Computed values

* reaction Rh(EtCp)(chd)* → Rh(EtCp)* + chd* on Rh(211) precovered with 11.2 H per nm², 1.78 nm² cell, chd: 1,3-cyclohexadiene: r²SCAN+rVV10//rev-vdW-DF2 (remark: the same calculation in rev-vdW-DF2 missed its lab check on clean surfaces' barriers; the slab's lower magnetic state isn't used) transition-state energy referenced to the vapor-phase reactant -3.45 eV, change in transition-state energy from the clean surface, with both energies relative to the gas 0.64 eV
* F elimination from adsorbed SiF4 to adsorbed SiF3 on Si-terminated Mo3Si(110) already carrying 14.8 F/nm², 1.35 nm² cell: RPBE//rev-vdW-DF2 (remark: the layer has a lower arrangement that the search missed; the barrier may be too high, as the path starts above the reactants' lowest state; the surface itself rearranges; counts from the reactant's rearranged layer; the top may be too high, as its layer is in a higher form than the reactant's; may include a further rebuilding of the surface) transition-state energy referenced to the vapor-phase reactant 3.67 eV, change in transition-state energy from the clean surface, with both energies relative to the gas 2.52 eV